When RaMgPH [P3m1] (-0.5% biaxial strain in the (0001) plane) is calculated with rVV10+SOC, the lowest zone-center optical phonon frequency (negative if imaginary) is 117.7 cm-1. We ran PBEsol on La2AuCu [Fm-3m] and found that its lowest zone-center optical phonon frequency (negative if imaginary) is 58.14 cm-1. When Rb3K3TeS2Se3 [R3] (+1.5% uniaxial strain along [1-100]) is calculated with PET-OMat-S (machine-learned potential), the lowest zone-center optical phonon frequency (negative if imaginary) is 33.03 cm-1. We ran PET-MAD-S 1.6 (machine-learned potential) on fergusonite LuNbO4 (+2% biaxial strain in the (001) plane, other dimensions held) and found that its lowest zone-center optical phonon frequency (negative if imaginary) is 96.89 cm-1. When ScGa2AlN4 [Cmmm] (+1% biaxial strain in the (010) plane) is calculated with r2SCAN, the lowest zone-center optical phonon frequency (negative if imaginary) is 115.1 cm-1. We ran PBEsol on Ir7In [Fm-3m] and found that its lowest zone-center optical phonon frequency (negative if imaginary) is 85.53 cm-1. When K2SCl6 [C2/m] is calculated with PET-MAD-S 1.6 (machine-learned potential), the lowest zone-center optical phonon frequency (negative if imaginary) is 27.45 cm-1. We ran PET-OMat-S (machine-learned potential) on RbZnAs [P-6m2] and found that its lowest zone-center optical phonon frequency (negative if imaginary) is 63.29 cm-1, its Tr(κ_L)/3 at 300 K is 3.184 W/(m·K), its κ_L perpendicular to c at 300 K is 4.037 W/(m·K), its c-axis component of the lattice thermal conductivity tensor at 300 K is 1.480 W/(m·K) and its mean phonon thermal conductivity κ_ph at 300 K, excluding phonon-isotope scattering is 3.240 W/(m·K).